First-principles data

With DFT (LDA), we obtain for monoclinic Pt₃S₂Se₂Te₂ (010) (Cm, No. 8) (7.7-Å-thick slab) an electron work function of 5.35 eV. With DFT (r2SCAN), we obtain for a neutral Be-on-Zn antisite defect (Be_Zn) in monoclinic ZnBe₂Te₃ (Cc, No. 9) (36-atom simulation cell, with respect to the elemental phases) an E_f of 0.24 eV. Calculations on tetragonal MnK₂Cl₄Br₂ (101) (I4/mmm, No. 139) (17.0-Å-thick slab) with r²SCAN+rVV10 yield an ionization potential (IP) of 6.73 eV. With DFT (LDA), we obtain for rhombohedral Sn₃Pt₂ (10-11) (R-3c, No. 167) (11.1-Å-thick slab) (remark: doubtful) a DOS within ~0.2 eV of EF of 0.541 states/eV per atom.